DFT results

Within DFT (r2SCAN), an O atom (bonded to 1 In, 1 Ga and 2 Zn at 1.93 to 2.26 Å) in a-InGaZnO4 model prepared by cooling at 3 K/ps (defect-free, melt-quenched sample 2) (remark: such values missed their lab check; a learned potential made the glass) is found to have an oxygen-17 quadrupolar coupling C_Q of 1.65 MHz and an asymmetry parameter of the nuclear quadrupole interaction of 0.83.